Computed values

Calculations on the recoil ejection of Br from the surface of Br/Ge(100) at a coverage of 6.3 nm⁻² (substrate initially bare with p(2×2) buckled dimers) (kick along the outward normal to the Br atom, which has 1 Br-Ge bond to the surface and is outermost, 1.28 nm² cell at 0 K) with r2SCAN (remark: Bader's method divides the host's own bonds unreliably) yield a mean partial charge from Bader analysis on the germanium attached to it before momentum transfer of 0.39 e.